monoclinic TiSc₄AsTe₂ (No. 10) | GGA-PBEsol (remark: not the ground state) | net magnetic moment 0.35 μB/atom
tetragonal Ni₅Co (No. 123), under biaxial strain of +1.5% in the (001) plane | HSE03 | net magnetic moment 1.01 μB/atom
monoclinic Mn₂CrI₆ (No. 12), under biaxial strain of -0.5% in the (001) plane | rev-vdW-DF2 | net magnetic moment 1.55 μB/atom
HfZrVS6 (P3m1) | GGA-PBEsol | net magnetic moment 0.11 μB/atom
tetragonal Mn₃CrMo₄ (No. 123) | r²SCAN (remark: doubtful) | net magnetic moment 0.59 μB/atom
MnGa4 (Im-3m) | r2SCAN+rVV10 (remark: not the ground state) | net magnetic moment 0.17 μB/atom
Mn3NbZn8 (P3m1), at 10 GPa | GGA-PBEsol | net magnetic moment 0.56 μB/atom
Fe2PtGa3 (P4/mmm) | WC | net magnetic moment 0.00 μB/atom
orthorhombic Cu₁₀Ni₅Co (No. 65) | GGA-PBEsol | net magnetic moment 0.15 μB/atom
rhombohedral PrRbSe₂ (No. 166), under 2 GPa pressure | r²SCAN | net magnetic moment 0.50 μB/atom
trigonal GaCo₃Mn₂ (No. 164) | LDA | net magnetic moment 1.33 μB/atom
L10 NiPt (P4/mmm) | v2-sregTM | net magnetic moment 0.56 μB/atom; vs lab value: NiPt (disordered, Fm-3m): saturation moment per atom = 0.25 μB (disordered, vibrating sample magnetometer)
hexagonal FeTaAs (No. 189) | GGA-PBEsol | net magnetic moment 0.16 μB/atom
Mn2Hg5Ga (Pbam) | HSE (remark: not the ground state) | net magnetic moment 0.00 μB/atom
trigonal Ce₂GeBr₂ (No. 164) | r2SCAN+D3(BJ) | net magnetic moment 0.40 μB/atom
tetragonal NiCoFe₂ (No. 123), -4.5% biaxial strain in (110), no Poisson relaxation | LDA | net magnetic moment 1.90 μB/atom
orthorhombic CoFeIr₈ (No. 65) | OFR2 | net magnetic moment 0.43 μB/atom
tetragonal Rh₂FeHf₃ (No. 123) | AM05 | net magnetic moment 0.04 μB/atom
trigonal ReLi₂Br₆ (No. 162) | MGGAC (remark: not the ground state) | net magnetic moment 0.33 μB/atom
tetragonal Pd₉MnTa₂ (No. 139), uniaxial [100] strain of +2.4% | r²SCAN (remark: not the ground state) | net magnetic moment 0.42 μB/atom
tetragonal Al₂TiLaO₆ (No. 123), cell parameters taken from LaYAl₂O₆ | HSE | net magnetic moment 0.10 μB/atom
CaCoNiGe2 (I-4m2), -1% biaxial strain in the (001) plane | HSE | net magnetic moment 0.25 μB/atom
cubic cesium hexafluoroiridate(IV) (No. 225) | vdW-DF-C09 | net magnetic moment 0.11 μB/atom
tetragonal SnFe₇ (No. 139) | BEEF-vdW | net magnetic moment 2.09 μB/atom